Computed values

In4NAs3 [No. 38], under biaxial strain of -1.5% in the (001) plane; DFT (LDA); calculated band gap: 0.0 eV